Task: estimate the ωB97M-V/C-PCM//B3LYP-D4 result for the aqueous reaction H2O2 + H8OSi4 (SMILES O[SiH]1[SiH2][SiH2][SiH2]1) → H2O + H8O2Si4 (SMILES O[SiH]1O[SiH2][SiH2][SiH2]1) (pure water as a continuum only, non-dissociated solutes at 1 mol/L) (remark: checked against only a few measurements).
Answer: ΔG of reaction (25 °C) -550.9 kJ mol⁻¹

Task: estimate the PBE0-D3(BJ)/SMD//B3LYP-D4 result for the aqueous reaction HF + H15FSi10 (SMILES F[Si]12[SiH2][SiH]3[SiH2][SiH]([SiH2][SiH]([SiH2]3)[SiH2]1)[SiH2]2) → H16F2Si10 (SMILES F[Si]1(F)[SiH2][SiH]2[SiH2][SiH]([SiH3])[SiH2][SiH]([SiH2]2)[SiH2]1) (undissociated molecules at 1 mol/L in pure water, no explicit solvent) (remark: checked against only a few measurements; the continuum hydrates HF too weakly).
Answer: ΔG of reaction (25 °C) -65.6 kJ mol⁻¹

Q: What does r2SCAN-D4/SMD//B3LYP-D4 give for the aqueous reaction HCl + [Si(OH)3(OIn(OH)3)]⁻ → Si(OH)4 + [InCl(OH)3]⁻ (pure water as a continuum only, non-dissociated solutes at 1 mol/L) (remark: checked against only a few measurements)?
A: The ΔG of reaction (25 °C) is -74.8 kJ mol⁻¹.

Task: estimate the ωB97M-V/C-PCM//B3LYP-D4 result for the aqueous reaction HF + Hf(OH)3(OAl(OH)2(H2O)) → Al(OH)3(H2O) + HfF(OH)3 (undissociated molecules at 1 mol/L in pure water, no explicit solvent) (remark: checked against only a few measurements).
Answer: ΔG of reaction (25 °C) -32.0 kJ mol⁻¹

Q: What does LC-ωPBE-D3(BJ)/SMD//B3LYP-D4 give for the transformation of HF plus SiH3(GeH3) into GeH3F plus SiH4 under aqueous conditions (pure water as a continuum only, non-dissociated solutes at 1 mol/L) (remark: checked against only a few measurements; the continuum hydrates HF too weakly)?
A: The ΔG of reaction (25 °C) is -34.5 kJ mol⁻¹.

Task: estimate the LC-ωPBE-D3(BJ)/SMD//B3LYP-D4 result for the aqueous reaction C6H18O3Si3 (SMILES C[Si]1(C)O[Si](C)(C)O[Si](C)(C)O1) + H2O → Si(OH)(CH3)2(OSi(CH3)2(OSi(OH)(CH3)2)) (undissociated molecules at 1 mol/L in pure water, no explicit solvent) (remark: checked against only a few measurements).
Answer: ΔG of reaction (25 °C) 20.0 kJ mol⁻¹

Q: What does r2SCAN-D4/SMD//B3LYP-D4 give for the reaction in water with reactants SiF(OSiH3)3 and H2SO4 and products SiF(OSiH3)2(OS(O)2(OH)) and SiH3(OH) (pure water as a continuum only, non-dissociated solutes at 1 mol/L) (remark: checked against only a few measurements)?
A: The ΔG of reaction (25 °C) is 33.0 kJ mol⁻¹.

Task: estimate the ωB97M-V/SMD//B3LYP-D4 result for the transformation of HF plus SiF(OSiH3)3 into SiF2(OSiH3)2 plus SiH3(OH) under aqueous conditions (pure water as a continuum only, non-dissociated solutes at 1 mol/L) (remark: checked against only a few measurements; the continuum hydrates HF too weakly).
Answer: ΔG of reaction (25 °C) -23.7 kJ mol⁻¹ and electronic reaction energy ΔE -16.1 kJ mol⁻¹